Computed values

r2SCAN meta-GGA gives the (100) Ta$_5$W surface [Cmmm] (13.8 Å thick film) a work function φ of 4.83 eV.
HSE06 hybrid DFT predicts that PtTe5 [P2/m] has a near-Fermi-level density of states (DOS, window half-width ≈ 0.4 eV) of 0.197 states/eV per atom.
DFT (PBEsol) gives a magnesium dopant on a zirconium site (Mg$_\text{Zr}$) (7-fold site) in Zr$_5$Te$_4$ [I4/m] (1/15 substitution) a substitution energy of 1.24 eV.
DFT (PBEsol) predicts that a neutral aluminum vacancy defect (Vac$_\text{Al}$) in CaAu$_8$Al$_4$ [C2/m] (26-atom cell, chemical potentials of the pure elements) has an E$_{form}$ of 1.35 eV.
MS-B86bl predicts that the (110) ordered Cd$_{0.5}$Zn$_{0.5}$S surface [Pmn2$_1$] (13.7 Å thick film) has an E$_{vac}$ − E$_{VBM}$ of 5.88 eV.
HSE06 hybrid DFT predicts that an yttrium dopant on a tantalum site (Y$_\text{Ta}$) in Ta$_4$N$_5$ [I4/m] (1/16 substitution) (remark: doubtful: it includes the strain energy of another functional's geometry) has a substitution energy of -0.27 eV.
r2SCAN meta-GGA gives the (100) LaPt$_2$ZnSi surface [P4/nmm] (6.3 Å thick film) an average distance from each atom to its closest neighbor of 2.583 Å, a distance between the top and bottom atomic planes of the slab of 4.519 Å and a min. internuclear distance of 2.361 Å.
HSE06 hybrid DFT predicts that the (100) WAg surface [Cmme] (6.3 Å thick film) has a near-Fermi-level density of states (DOS, window half-width ≈ 0.2 eV) of 0.483 states/eV per atom.
r2SCAN meta-GGA predicts that Sb substituting for S (next to 3 Re) in TaRe3S4Te4 [R3m] (1 in 16) has an a of 7.109 Å, a c-axis lattice parameter of 18.51 Å, an average of the 3 shortest interatomic distances from the doping site of 2.658 Å and a change in average atomic volume of 0.701 %.
DFT (PBEsol) gives ordered Sn$_{0.2}$Ge$_{0.6}$Si$_{0.2}$ [R3m] (remark: doubtful: it relaxed to a cell whose proportions differ from the given one's by over 8%) a near-Fermi-level density of states (DOS, window half-width ≈ 0.4 eV) of 0.080 states/eV per atom.
r2SCAN+SOC predicts that a bismuth dopant on a germanium site (Bi$_\text{Ge}$) (next to 2 Ge and 2 Sn) in ordered Sn$_{0.5}$Ge$_{0.5}$ [Cm] (1/18 substitution) (remark: doubtful: it includes the strain energy of another functional's geometry) has a substitution energy of 0.63 eV.
TM gives Fe2B3 [P63/mmc] a near-Fermi-level density of states (DOS, window half-width ≈ 0.4 eV) of 0.369 states/eV per atom.
HSE12s gives Co8Fe5RuNi2 [Fmm2] a calculated band gap of 0.00 eV.
r2SCAN+D3(BJ)-ATM predicts that a neutral sulfur vacancy defect (Vac$_\text{S}$) (site 5 of 8) in ordered Mg$_{0.125}$Cd$_{0.5}$Zn$_{0.375}$S [Cm] (32-atom cell, chemical potentials of the pure elements) has an E$_{form}$ of 3.60 eV.
HSE06 hybrid DFT predicts that ordered Hf$_{0.5}$Ti$_{0.5}$V$_5$ [C2/m] has a calculated band gap of 0.00 eV.
GAM predicts that CoPt2Al4 [P2/m] (remark: doubtful: it includes the strain energy of another functional's geometry) has an enthalpy of formation of -0.47 eV/atom.